DFT results

r2SCAN+rVV10, from the optical spectrum gives Mo9NiSi6 (space group I-42m) a free-carrier plasma frequency ω_p of 2.21 eV.